trigonal Sn$_{5}$SSe$_{5}$Te$_{4}$ [P3m1], +2% biaxial strain in the (0001) plane | r²SCAN+D3(BJ) | average DOS within approximately ±0.4 eV of the Fermi level: 0.218 states/eV per atom | E(ε) − E(0): 6.324 meV/atom | mean biaxial stress (tension positive): 1.820 GPa
monoclinic Cu$_{2}$Ni$_{2}$TeO$_{6}$ [C2/m] | r²SCAN | average DOS within approximately ±0.4 eV of the Fermi level: 0.224 states/eV per atom | spin polarization around the Fermi energy: 23.29 % | largest single-site spin moment (m$_{max}$): 1.628 Bohr magnetons
hexagonal NbSe$_{2}$ [P6$_{3}$/mmc], +3% uniaxial strain along [1-100] | rev-vdW-DF2 | average DOS within approximately ±0.4 eV of the Fermi level: 0.631 states/eV per atom | E(ε) − E(0): 7.342 meV/atom | stress along the uniaxial loading direction (positive for tension): 3.557 GPa
trigonal CuSn$_{4}$ [P3$_{1}$21] | optB88-vdW | average DOS within approximately ±0.4 eV of the Fermi level: 0.457 states/eV per atom
tetragonal Zr$_{4}$Ta$_{4}$TeSe$_{3}$ [I4mm] | r²SCAN+D3(BJ) | average DOS within approximately ±0.4 eV of the Fermi level: 0.568 states/eV per atom | modulus of rigidity (Hill average): 51.40 GPa | E$_{Hill}$: 125.7 GPa | elastic modulus C$_{11}$: 270.6 GPa | elastic modulus C$_{13}$: 36.80 GPa | elastic modulus C$_{33}$: 67.53 GPa
monoclinic WAlO$_{4}$ [P2$_{1}$/c] | GGA-PBEsol | average DOS within approximately ±0.4 eV of the Fermi level: 0.463 states/eV per atom | energy per atom referenced to the C2/m atomic arrangement: 128.0 meV/atom
AgAuGa2S8 [P-1] | GGA-PBEsol | average DOS within approximately ±0.4 eV of the Fermi level: 0.355 states/eV per atom
orthorhombic Sr$_{3}$LiPd$_{3}$ [Cmcm], +1.8% shear strain between [010] and [100] | GGA-PBEsol | average DOS within approximately ±0.4 eV of the Fermi level: 0.421 states/eV per atom | E(ε) − E(0): 0.586 meV/atom | shear stress: 0.426 GPa
W3Si5C8 [P3m1] | SCAN | average DOS within approximately ±0.4 eV of the Fermi level: 0.299 states/eV per atom
orthorhombic OsSn$_{2}$ [Fmmm], on the lattice of FeSn2 | GGA-PBEsol | average DOS within approximately ±0.4 eV of the Fermi level: 0.691 states/eV per atom
tetragonal PuSi$_{3}$ [P4/mmm] | DFT-LDA | average DOS within approximately ±0.4 eV of the Fermi level: 0.997 states/eV per atom | largest single-site spin moment (m$_{max}$): 4.227 Bohr magnetons
Ag3Mn3VS8 [R-3m] | HLE17 | average DOS within approximately ±0.4 eV of the Fermi level: 0.342 states/eV per atom | spin polarization around the Fermi energy: 97.86 % | largest single-site spin moment (m$_{max}$): 3.962 Bohr magnetons